DFT results

Formula & Symmetry & Theory & Result \\
\hline
Al$_{3}$Ir$_{4}$Ti & I4/mmm, #139 & r2SCAN & EFG tensor eigenvalue V$_{zz}$ for Ti -0.56 ×10²¹ V/m²; η of the EFG at Ti 0.00; size of the Ti NMR quadrupolar coupling C$_{Q}$ 3.33 MHz; highest Ti NQR frequency 0.713 MHz \\
GaBaGeH & P3m1, #156 & r2SCAN & EFG tensor eigenvalue V$_{zz}$ for H 0.42 ×10²¹ V/m²; η of the EFG at H 0.00; size of the H NMR quadrupolar coupling C$_{Q}$ 0.029 MHz; highest H NQR frequency 0.022 MHz \\